## CdP<sub>6</sub>N<sub>12</sub>H<sub>4</sub> in Cmce, No. 64
r²SCAN with spin–orbit coupling results
energy separation of the spin-split valence bands: 0.00 meV
valence-band linear Rashba/Dresselhaus spin-splitting coefficient: 0.00 eV Å
conduction-band spin splitting Δ<sub>c</sub>: 0.00 meV
CB spin-splitting coefficient α: 0.00 eV Å

## TbDyCl<sub>3</sub> in C2/m, No. 12
r²SCAN+rVV10 results
remark: 4f levels left out
E<sub>hull</sub>: 0.0 meV/atom
ρ<sub>calc</sub>: 5.59 g/cc

## La12InSn3 in P4/mmm
r2SCAN results
D(E<sub>F</sub>): 1.16 per eV per atom

## SrZn<sub>2</sub>Bi<sub>2</sub> in I4/mmm, No. 139
r²SCAN+rVV10 results
mean imaginary dielectric constant ε₂ due to interband transitions at wavelengths of 800 to 2500 nm: 12

## Ti<sub>2</sub>NiRh<sub>2</sub>CuAl<sub>2</sub> in P-4m2, No. 115
r2SCAN results
worst-axis ρ<sub>0λ</sub>: 24.7 ×10⁻¹⁶ Ω m²

## Fe<sub>2</sub>VS<sub>3</sub> in P2<sub>1</sub>/m, No. 11
r²SCAN+rVV10 results
C<sub>44</sub>: 39.9 GPa
C<sub>55</sub>: 29.4 GPa
C<sub>66</sub>: 22.2 GPa
C<sub>15</sub>: 12.1 GPa
C<sub>25</sub>: 11.3 GPa
C<sub>35</sub>: 32.0 GPa

## BaGe in I41/amd
r2SCAN results
Ba 5d PDOS at E<sub>F</sub> (states/eV/Ba atom): 0.16
Ge 4s PDOS at E<sub>F</sub> (states/eV/Ge atom): 0.034
Ge 4p PDOS at E<sub>F</sub> (states/eV/Ge atom): 0.21

## Pd<sub>2</sub>AgAs in Cmcm, No. 63
r2SCAN results
reflectivity for light of wavelength 450 nm: 45 %
reflectivity for light of wavelength 550 nm: 53 %
reflectivity for light of wavelength 633 nm: 57 %
reflectivity for light of wavelength 650 nm: 57 %

## La3MnGa3Ge2 in P-62m
r2SCAN results
V/N: 22.7 Å^3/atom

## SrCuF<sub>4</sub> in I4/mcm, No. 140
r2SCAN results
net spin moment: 0.00 μB/atom

## Sr<sub>3</sub>Au<sub>8</sub>Ga<sub>3</sub> in C2/m, No. 12
r2SCAN results
D(E<sub>F</sub>): 0.39 per eV per atom

## V<sub>6</sub>Cr<sub>5</sub>Ni in Immm, No. 71
r2SCAN results
V/N: 12.6 Å^3/atom

## Ba<sub>2</sub>PdBi<sub>2</sub> in C2/m, No. 12
r²SCAN+rVV10 results
small-sphere absorption in water over the 400–700 nm range: 14 μm²/μm³
small-sphere absorption in water over the 700–1350 nm range: 7.1 μm²/μm³

## Sr<sub>4</sub>Ga<sub>3</sub>Sn in Pmm2, No. 25
r2SCAN results
N(E<sub>F</sub>) including spin-orbit coupling: 0.59 per eV per atom

## LiMg<sub>4</sub>Ru<sub>2</sub>H<sub>13</sub> in P6<sub>3</sub>/mmc, No. 194, 99Ru Mössbauer spectroscopy
r2SCAN results
Ru Mössbauer shift δ (w.r.t. Ru metal): -0.10 mm/s
Ru quadrupole interaction eQV_zz: 0.01 mm/s
EFG V<sub>zz</sub> (Ru): 0.152 ×10²¹ V/m²
asymmetry parameter η of the Ru EFG tensor: 0.00

## Li<sub>4</sub>Mn<sub>2</sub>Ti<sub>3</sub>V<sub>3</sub>O<sub>16</sub> in P1, No. 1
r²SCAN+U results
nearest-neighbour V–O distance: 1.74 angstrom
nearest-neighbour Li–O distance: 1.79 angstrom
nearest-neighbour Ti–O distance: 1.81 angstrom
nearest-neighbour Mn–O distance: 2.09 angstrom

## PbCr<sub>5</sub>Se<sub>8</sub> in C2/m, No. 12
r2SCAN results
Pb 6s PDOS at E<sub>F</sub> (states/eV/Pb atom): 0.021
Pb 6p PDOS at E<sub>F</sub> (states/eV/Pb atom): 0.33
Cr 3d PDOS at E<sub>F</sub> (states/eV/Cr atom): 0.29
Se 4p PDOS at E<sub>F</sub> (states/eV/Se atom): 0.079

## epsilon1-Cu<sub>3</sub>Ge
r2SCAN results
Cu 3d PDOS at E<sub>F</sub> (states/eV/Cu atom): 0.10
Ge 4s PDOS at E<sub>F</sub> (states/eV/Ge atom): 0.058
Ge 4p PDOS at E<sub>F</sub> (states/eV/Ge atom): 0.45

## RbAg<sub>2</sub>FeF<sub>8</sub> in P-1, No. 2
HSE06 results
computed bandgap: 2.73 eV

## InGa3Se4 in P63mc
r²SCAN+rVV10 results
E<sub>hull</sub>: 19 meV/atom
E<sub>coh</sub>: 3.47 eV/atom
ρ<sub>calc</sub>: 5.17 g/cc

## C<sub>4</sub>H<sub>3</sub>CuI<sub>2</sub>N<sub>2</sub> in P2<sub>1</sub>2<sub>1</sub>2<sub>1</sub>, No. 19
r²SCAN+rVV10 results
m<sub>h</sub>* (∥ a): 0.50 m_0

## Li<sub>4</sub>ZnReO<sub>6</sub> in C2, No. 5
r2SCAN results
EFG V<sub>zz</sub> (Zn): 1.45 ×10²¹ V/m²
asymmetry parameter η of the Zn EFG tensor: 0.87
Zn quadrupolar coupling magnitude: 4.29 MHz
highest Zn NQR frequency: 1.16 MHz
EFG V<sub>zz</sub> (Re): 5.24 ×10²¹ V/m²
asymmetry parameter η of the Re EFG tensor: 0.04

## CuSi<sub>3</sub>P<sub>4</sub> in Fmm2, No. 42
r2SCAN results
C<sub>11</sub>: 170 GPa
C<sub>12</sub>: 57.3 GPa
C<sub>13</sub>: 70.0 GPa
C<sub>22</sub>: 151 GPa
C<sub>23</sub>: 93.3 GPa
C<sub>33</sub>: 132 GPa

## CaCrO<sub>3</sub> in P-1, No. 2
r²SCAN+U results
Cr 3d orbital occupancy per atom: 3.9
occupied Cr 3d band center relative to the valence band maximum: -3.32 eV
O 2p orbital occupancy per atom: 5.0
occupied O 2p band center relative to the valence band maximum: -3.26 eV